{"compound": "L10-ordered FePd", "method": "GGA-PBEsol", "remark": "not the ground state", "calculated band gap [eV]": 0.0}
{"compound": "GeMgO3", "space_group": "No. 11", "method": "HSE06+D3", "electron effective mass [m_e]": 0.39}
{"compound": "AsCu3S4", "space_group": "No. 6", "method": "r²SCAN", "density of states within about 0.4 eV of the Fermi level [states/eV per atom]": 0.450, "energy relative to the Pmn21 order [meV/atom]": 86.41}
{"compound": "Al2SeTe", "space_group": "No. 187", "method": "rev-vdW-DF2", "volume [Å³/atom]": 28}